PBE0-D3(BJ) on r²SCAN+rVV10 geometries gives one He atom in Si36F8O68 model of FSG (SiOF) containing 7 atom % F (most stable location in one simulation box, center-to-nearest-atom distance in undisturbed glass: 3.01 Å, shortest contact: He···F 3.01 Å) (remark: not checked against measurements; the glass is a bond-switching model) a solution energy (from the free gas, negative if bound) of -0.05 eV. r2SCAN predicts that Ga solute atom at an Ta lattice site, coherent TB on (112), in Ta in Im-3m (after a lateral shift from the ideal structure) (remark: not checked against measurements; the reference site may not be converged) has a segregation energy (on the site nearest the fault plane, negative if bound) of -0.086 eV. r²SCAN+rVV10 gives a top Al atom (originally bonded to 5 F) carrying 2 HCOO (the surface has 2 F fewer) on AlF3 in the amorphous phase (cell area 1.39 nm²) (remark: a state may be metastable; one site of one small amorphous model) a Bader charge of the Al atom of 2.63 e, a total Bader charge of the ligands of -1.69 e, an outward displacement of the Al atom of 0.29 Å, a length of the Al atom's shortest bond to the surface of 1.81 Å and a number of the Al atom's remaining bonds to the surface of 3. r²SCAN+rVV10 gives wurtzite ZnO with Be on 25% of the cation sites ((0001) film at -2% biaxial strain, one quasi-random Zn36Be12O48 cell) a volume per cation site of 20.10 Å³, a c/a ratio of 1.674, a mean internal parameter u of 0.3718 and a mean in-plane stress (positive if tensile) of -5.6 GPa. optB88-vdW//r²SCAN+rVV10 predicts that the reaction OH* + SiMe3(NHSiMe3) → hmds* + H2O (SiMe3(NHSiMe3) = hexamethyldisilazane) on amorphous HfO2 with 6.7 OH per nm² (1.19 nm² cell) (remark: r2SCAN+rVV10 missed its lab check on barriers; one patch of a glass that a learned potential made) has an activation barrier (from the adsorbed state) of 1.18 eV and a transition-state energy (relative to the separated reactants) of -0.03 eV. r²SCAN+rVV10 predicts that the reaction Ru(tmm)(CO)3 → Ru(tmm)(CO)2* + CO* (Ru(tmm)(CO)3 = tricarbonyl(trimethylenemethane)ruthenium) at a full inhibitor layer of 2,2,6,6-tetramethyl-3,5-heptanedione (enol) (bound by Hthd → C11H19O2* + ½ H2; 1.3 per nm²), less one molecule per cell, on clean Cu(111) (supercell area of 1.48 nm²) (remark: not checked against measurements; an unconfirmed saddle; the inhibitors move aside, over an unknown barrier) has a transition-state energy (relative to the separated reactants) of -0.83 eV, an activation barrier (from the adsorbed state) of 0.42 eV and a shift of the transition-state energy by the inhibitor (inhibited less uninhibited surface, each at its best site) of -0.08 eV. optB88-vdW//rev-vdW-DF2 gives the reaction O2* → 2 O* on Ru(0001) precovered with 1.3 dmbd per nm² (1.59 nm² cell, dmbd: 2,3-dimethylbutadiene) (remark: the same calculation in rev-vdW-DF2 missed its lab check on clean surfaces' barriers; an adsorbed state may be short-lived) an activation barrier from the adsorbed reactant of 0.01 eV. r²SCAN+rVV10 gives wurtzite GaN with 33.3% In on the cation sublattice ((0001) film, biaxial strain ε = 0%, one Ga32In16N48 quasirandom cell, no domain walls) a clamped-ion piezoelectric constant e33 of -0.85 C/m², an internal-strain part of the piezoelectric constant e33 of 1.83 C/m² and a clamped-ion elastic constant C33 of 404 GPa. PBE0-D4//rev-vdW-DF2 predicts that solid Sr(C14H23)2(thf) (C14H23 has SMILES CC(C)c1cc(C(C)C)c(C(C)C)[cH-]1) (2 formula units per primitive cell of the C2/c molecular crystal) (remark: the same calculation in rev-vdW-DF2 missed its lab check on differences between like compounds) has a static sublimation energy (no vibrations) of 150.8 kJ/mol, a sublimation enthalpy at 298 K (estimated as the static energy minus 2RT) of 145.9 kJ/mol and a D4 dispersion part of the static sublimation energy of 163.1 kJ/mol. transition-state theory on ωB97M-V//r²SCAN+rVV10 with a CCSD(T) cluster correction predicts that the reaction O-H* + (O)2ZrCl2* → (O)3ZrCl* + HCl (later ligand exchange; following O-H* + ZrCl4 → O-ZrCl3* + HCl and then O-H* + O-ZrCl3* → (O)2ZrCl2* + HCl; the grafted Zr is bonded to two O and one OH of the surface) on amorphous SiO2 with 4.1 OH/nm² (surface supercell of 1.45 nm²) (remark: r2SCAN+rVV10 missed its lab check on barriers; one patch of a glass that a learned potential made; the products lie above the transition state) has a log10 of the rate constant of crossing the barrier in s⁻¹ (100 °C) of 2.4, a log10 of the rate constant of crossing the barrier in s⁻¹ (200 °C) of 4.7, a log10 of the rate constant of crossing the barrier in s⁻¹ (300 °C) of 6.2 and a log10 of the rate constant of crossing the barrier in s⁻¹ (400 °C) of 7.3. PBEsol gives Rh_i diffusion along the CsCl-type RhAl Σ5 (310)[001] symmetric tilt boundary (remark: not checked against measurements) a migration barrier (along [001]) of 1.96 eV. PBEsol on r²SCAN+rVV10 geometries predicts that a free-standing (001) slab of polar orthorhombic (Pca21) ZrO2 with 8 cation layers (bulk polarization along c, both surfaces with 2 H2O adsorbed apiece per 27 Å² cell, surface polarity assigned as cleaved) (remark: not checked against measurements; the film left that phase as it relaxed, and what it became depends on the search; sensitive to the arrangement of H) has a vacuum level at the polarization's positive face minus that at its negative face of -0.68 eV. r²SCAN+rVV10 predicts that initially bare wurtzite ZnO(10-10) with 1.5 × 10¹⁴ O cm⁻² each replaced by 2 F (cell area 1.34 nm²) has a mean Bader charge before the modification (surface Zn bonded to 1 F of the added atoms) of 1.27 e, a mean Bader charge after the modification (surface Zn bonded to 1 F of the added atoms) of 1.32 e, a mean length of the intact back bonds to O before the modification (surface Zn bonded to 1 F of the added atoms) of 1.946 Å and a mean length of the intact back bonds to O after the modification (surface Zn bonded to 1 F of the added atoms) of 1.939 Å. PBE0-D3(BJ)//ωB97X-D3(BJ) gives an intermediate of the gas-phase ligand exchange SiCl4 + AlH3 → SiHCl3 + AlH2Cl (singlet, with both the old and the new bonds) (remark: not checked against measurements) an enthalpy at 298 K relative to the separated reactants of -7.0 kJ/mol. r2SCAN gives an interstitial H atom near the interface of Al2O3 with GaN(0001) (0.8 Å into the GaN from interface 2, the N face, (000-1), of GaN against Al2O3, bonded to 1 N at charge +1, bonded to 3 Al at charge -1, Fermi level at the VBM of GaN, against H2 molecules) (remark: one site in one model; the H stays a proton, with its electrons on the stack's own atoms; not checked against measurements) a formation energy (charge 0) of 2.50 eV. r²SCAN ΔSCF gives an O atom (of a hydroxyl; neighbours In at 2.13 Å (which has 5 O), In at 2.19 Å (6 O); H at 0.979 Å; 0.98 Å from the defect) at interstitial H (charge +1; as a hydroxyl; nearest metals Zn at 2.3 Å, In at 2.5 Å, In at 2.6 Å, Ga at 2.8 Å and Zn at 3.0 Å) in amorphous InGaZnO4 (remark: a learned potential made the glass; without the cell's charged background, about 0.2 eV higher per unit of positive charge) a core-level O 1s binding-energy shift (relative to its element's mean in the defect-free film) of 0.96 eV. rev-vdW-DF2//r²SCAN+rVV10 gives the etch step (*Si)2SiCl2 → the surface without it + SiCl2(g) (SiCl2 leaving; once the site has reacted with 1 Cl2) on Si(100)-(2×1):Cl with one Cl on each dimer atom (cell area 1.18 nm²) (remark: not checked against measurements; includes the strain of a crowded layer) a reaction energy (to the adsorbed products, before desorption) of 0.90 eV. r2SCAN predicts that chlorine substituting for oxygen in amorphous indium gallium zinc oxide (In:Ga:Zn = 10:1:1) (O site originally coordinated by three In (2.08, 2.11, 2.52 Å) and one Zn (2.09 Å)) (remark: a learned potential made the glass; not checked against measurements; one site in one model; may include the glass's own relaxation; in a larger cell the conduction band may take its electrons; includes a lasting rearrangement of the glass) has a transition level below conduction band (+1/-1) of -1.66 eV. r2SCAN predicts that an O atom (neighbours Ga at 2.02 Å (which has 5 O), Zn at 2.05 Å (4 O), In at 2.14 Å (6 O), Zn at 2.15 Å (5 O); 2.64 Å from the defect) at interstitial H (charge 0; as H on metal; nearest metals Zn at 1.8 Å, Ga at 2.2 Å, In at 3.2 Å, In at 3.3 Å and Ga at 3.3 Å) in amorphous In-Ga-Zn oxide (In:Ga:Zn = 1:2:1) (remark: a learned potential made the glass; the structure isn't a minimum in HSE06; this form is never the stable one in HSE06) has a net s spin on the atom (in its PAW sphere) of 0.002 electrons and a net p spin on the atom (in its PAW sphere) of 0.059 electrons. optB88-vdW//rev-vdW-DF2 gives an adsorbed SiCl layer on the Si-terminated (021) surface of C49-phase TiSi2 (lattice constants a < c < b) (A = 1.36 nm²) (remark: not checked against measurements) a mean formation energy per adsorbate (0.7 per nm², against SiH4(g), HCl(g) and H2(g)) of -1.42 eV, a mean formation energy per adsorbate (3.7 per nm², against SiH4(g), HCl(g) and H2(g)) of -1.27 eV, a mean formation energy per adsorbate (7.4 per nm², against SiH4(g), HCl(g) and H2(g)) of -1.25 eV, a mean formation energy per adsorbate (8.8 per nm², against SiH4(g), HCl(g) and H2(g)) of -1.06 eV and a mean formation energy per adsorbate (11.1 per nm², against SiH4(g), HCl(g) and H2(g)) of -0.90 eV. rev-vdW-DF2 gives the reaction iPr-amd* → CH3CH(CH3)NC(CH3)NC(CH3)CH3* + H* on Al/Ni-terminated NiAl(110) (iPr-amd: N,N'-diisopropylacetamidinate) (remark: this method missed its lab check) an activation barrier from the adsorbed reactant of 1.20 eV. r²SCAN + Boltzmann transport with a constant relaxation time predicts that RhSn2 in Cmce (r2SCAN-relaxed structure, b < c < a) (remark: this method missed its lab check on Hall coefficients for a constant mean free path; so anisotropic that a polycrystal's value can lie far from the mean) has an ordinary weak-field Hall coefficient at 295 K (negative if electron-like) (field along a) of -2.12 ×10⁻¹⁰ m³/C, an ordinary weak-field Hall coefficient at 295 K (negative if electron-like) (field along b) of 7.69 ×10⁻¹⁰ m³/C, an ordinary weak-field Hall coefficient at 295 K (negative if electron-like) (field along c) of 5.71 ×10⁻¹⁰ m³/C and an ordinary weak-field Hall coefficient at 295 K (negative if electron-like) (averaged over directions) of 3.76 ×10⁻¹⁰ m³/C. r²SCAN+rVV10 with HSE06 band edges predicts that an interstitial W atom (W_{i}) in 1T-HfS2 in P-3m1 (under the most favourable growth conditions for the dopant, Δμ_W = 0 eV relative to the elemental phase) (remark: a lower state may be missing; not checked against measurements) has a formation energy with Fermi level at valence band top (charge +3) of -1.83 eV, a formation energy with Fermi level at valence band top (charge +2) of -1.02 eV and a formation energy with Fermi level in mid gap of 0.83 eV. ωB97X-D3(BJ) gives gaseous SiMe4⁺ (doublet, cation of: tetramethylsilane) a shortest Si-C distance (center to ligand) of 1.837 Å, a longest Si-C distance (center to ligand) of 2.253 Å, a smallest C-Si-C angle of 99 degrees and a largest C-Si-C angle of 118 degrees.